Formula	Space group	System	Theory	Mean density of states in a window of roughly ±0.2 eV centred on EF [states/eV per atom]	Strain energy Es [meV/atom]	Uniaxial tensile stress (negative in compression) [GPa]
β-dichromium nitride	#162	-2.4% uniaxial strain along [0001], other dimensions held	DFT (PBEsol)	0.978	8.122	-11.36